DFT results

Q: What does r2SCAN meta-GGA give for NiPd14Sb (Amm2)?
A: The average Bader volume per Ni atom is 11.3 Å3, the average Bader volume per Pd atom is 15.2 Å3 and the average Bader volume per Sb atom is 15.9 Å3.

Q: What does r2SCAN meta-GGA give for monoclinic NaBiP₄O₁₂ (P2₁/c)?
A: The m_e* is 1.10 mₑ.